First-principles data

Formula  Space group  Case  Method  Density of states N(E) averaged over approximately E_F ± 0.4 eV [states/eV per atom]
Ta₃Pd₂  I4/mmm, #139  neutral missing Ta atom (next to 2 Pd and 12 Ta), 25-atom cell  HSE06  0.566
LaScAl₄  Pmma, #51  -  LDA (VWN)  0.586
AlB2-type MgB₂  P6/mmm, #191  Sn-on-Mg substitution, 1 in 24  SCAN+rVV10  0.204
In₃AsSb₂  P1, #1  -  r2SCAN  0.387
Zr₇Te  Fm-3m, #225  -  r2SCAN-L  1.204
kingstonite (Rh₃S₄)  -  -  HSE06  0.162
Sc3Te4  Cmmm  neutral Sc vacancy (site 2 of 2), 28-atom cell  r2SCAN  0.209
NbMoSe3Te  P-3m1  Bi substituting for Se (site 3 of 3), 1 in 18  r2SCAN+rVV10  0.560